Simulation summary

1. ZrTiZn2 (P4/mmm), (001) surface: DFT-r2SCAN r²SCAN adsorption energy of F -2.897 eV
2. Zr<sub>3</sub>B<sub>4</sub> (Immm): DFT-r2SCAN density 6.20 g/cm3, energy relative to the most stable decomposition products 38 meV atom⁻¹, energy of cohesion 6.85 eV atom⁻¹, D(E<sub>F</sub>) 0.41 per eV per atom